DFT results

amorphous Si40O40N18C10H14 cell representing SiOCN with 11 at.% H, one H2 molecule, static geometry at the minimum-energy site of one simulation cell, centre 2.95 Å from the closest atom of the guest-free glass, closest contact H···H = 2.84 Å by r2SCAN+rVV10 (remark: the glass is a bond-switching model) => harmonic wavenumber of the guest with the glass held still (highest mode) 4340 cm-1, harmonic wavenumber of the guest with the glass held still (2nd highest mode) 260 cm-1, harmonic wavenumber of the guest with the glass held still (3rd highest mode) 170 cm-1, harmonic wavenumber of the guest with the glass held still (4th highest mode) 150 cm-1
amorphous SiBCN with 8% H (modelled as Si28B24N54C8H10), one triplet O2 molecule, at one cell's bottleneck, in a ring of 2 Si, 5 B, 2 C and 5 N atoms, centred 1.31 Å from the nearest atom of the undisturbed glass, closest contact O to H 1.96 Å, at the transition state by r2SCAN+rVV10 (remark: the glass is a bond-switching model; the search can miss sites where the gas takes an electron or reacts; for the intact gas, which may also react with the glass) => harmonic wavenumber of the guest with the glass held still (highest mode) 1470 cm-1, harmonic wavenumber of the guest with the glass held still (2nd highest mode) 340 cm-1, harmonic wavenumber of the guest with the glass held still (3rd highest mode) 290 cm-1, harmonic wavenumber of the guest with the glass held still (4th highest mode) 190 cm-1, harmonic wavenumber of the guest with the glass held still (5th highest mode) 160 cm-1